{"formula": "amorphous InGaZnO4", "case": "H atom (neighbours Ga at 1.59 Å (which has 3 O), Zn at 1.88 Å (3 O); nearest O at 2.64 and 2.76 Å) at an O vacancy with one H 3.5 Å away (charge 0; as H on metal; the missing O was bonded to 1 In, 1 Ga and 2 Zn; the metals nearest to the vacant site are Zn at 1.6 Å, Ga at 2.1 Å, Zn at 2.2 Å, Zn at 2.2 Å and Zn at 3.6 Å)", "xc": "r2SCAN meta-GGA", "remark": "a learned potential made the glass; this form is never the stable one in HSE06", "integrated s spin density within the atom's PAW sphere [electrons]": 0.001}